DFT results

Sn3SiS8 (C2, monoclinic); DFT-PBEsol (remark: doubtful: it includes the strain energy of another functional's geometry); mixing enthalpy with respect to I-42d SnS2 and I-42d SiS2: -6.361 meV/atom